Computed values

crystal	system	method	remark	result
Si(100)-(2×1) passivated with one Br per dimer atom (two per dimer)	etch step (*Si)2SiBr2 + Br(g) → (*Si)SiBr3 + *Si• (Br• breaking the Si-Si back bond; once the site has reacted with 1 Br2), cell area 1.18 nm²	rev-vdW-DF2//r2SCAN+rVV10	r2SCAN+rVV10 missed its lab check on barriers; a barrierless path may exist; a lower path may exist; includes the strain of a crowded layer; one ligand starts as a bridge to another atom; other bonds change too; semilocal DFT tends to lower or remove radicals' barriers; the saddle covers only part of the step	barrier height for the reverse reaction 0.68 eV
a-SiO2 surface, OH coverage 4.1 nm⁻²	etch step (*O)3Si(OH) + HCl(g) + H2O(g) → (*O)3SiCl + H2O(g) + H2O(g) (HCl replacing OH, with H2O as the proton's relay), one Si at the site coordinated before the step to O at 1.59, 1.61, 1.64 and 1.65 Å, 1.45 nm² simulation cell	r2SCAN+rVV10	this method missed its lab check on barriers; a higher saddle may lie on the way; one patch of a glass that a learned potential made; one site of one small amorphous model; the saddle covers only a later part of the step; the saddle covers only part of the step; the surface is metastable, as it has a lower form	reverse activation barrier relative to the adsorbed products 0.19 eV